Simulation summary

We ran SevenNet-l3i5 (machine-learned potential) on NbAu4 [C2/m] and found that its elastic Debye temperature is 125.7 K.
When BaSrN2Cl [P-1] is calculated with LDA, the density of states within about 0.4 eV of the Fermi level is 0.418 states/eV per atom.
When Pb3SnSTe3 [R3m] is calculated with optB86b-vdW (remark: doubtful: it includes the strain energy of another functional's geometry), the formation energy is -0.44 eV/atom.
When MgCdSi2P4 [I-4] is calculated with HSE06 (remark: doubtful: it includes the strain energy of another functional's geometry), the energy of mixing from CdSiP2 and MgSiP2 in the I-42d structure is -2.370 meV/atom.
We ran r²SCAN on V2SiO5 [I41/amd] (-1.5% uniaxial strain along [001]) (remark: without LO-TO splitting) and found that its highest zone-center phonon frequency is 980 cm-1.
When La2PdIrAl4 [Amm2] is calculated with HSE12+SOC, the computed band gap is 0.00 eV.
We ran PBEsol on CuInPbTe3Se [P1] and found that its formation energy is -0.14 eV/atom.
We ran LDA on Be2HgZnS4 [R3m] and found that its computed smallest direct gap is 0.952 eV.
We ran PET-MAD-S 1.6+D3(BJ) (machine-learned potential) on BaYO2Cl [P4mm] and found that its bulk modulus is 49 GPa.
We ran optB88-vdW on SrGa2S2Se2 [Cccm] and found that its mean electron effective mass is 0.43 m_e.
When VP2 (vanadium diphosphide) [C2/m] (using the WP2 cell parameters) is calculated with r²SCAN+SOC, the computed band gap is 0.00 eV.
When WRuPtPd [Pmmm] is calculated with PBEsol, the lowest optical phonon at the zone centre (negative if imaginary) is 51.82 cm⁻¹.
We ran PBEsol on Mo2Al [I4/mmm] and found that its density of states within about 0.2 eV of the Fermi level is 0.809 states/eV per atom, its mean Fermi velocity is 3.359 10⁵ m/s, its shear modulus (Hill average) is 92.06 GPa, its Young's modulus (Hill average) is 239.9 GPa, its elastic constant C11 is 332.8 GPa and its elastic constant C12 is 145.0 GPa.
When BeMg2ZnS4 [P-42m] is calculated with LDA, the computed band gap is 3.14 eV.
We ran PBEsol on Sr2CuInO3S [P4/nmm] and found that its hole mass (harmonic mean over directions) is 0.885 m_e.
When LaCuSn [P63mc] is calculated with r²SCAN, the formation energy is -0.67 eV/atom.